DFT results

Calculations on an O atom (bonded to 2 In and 2 Ga; 2.45 Å from the defect) at an O vacancy holding one H (charge -1; as H on metal; the missing O was bonded to 2 In and 2 Ga; nearest metals Ga at 1.8 Å, In at 2.4 Å, Ga at 2.5 Å, In at 3.1 Å and In at 3.3 Å) in amorphous mixed oxide of indium, gallium and zinc in the atomic proportions 2:3:1 with HSE06 on r²SCAN geometries (remark: such values missed their lab check; a learned potential made the glass; it may ionize in a larger cell; metals trap two of the electrons, and in HSE06 such forms are almost never as stable as charge +1) yield a nuclear quadrupole coupling constant C_Q of ¹⁷O of 4.11 MHz.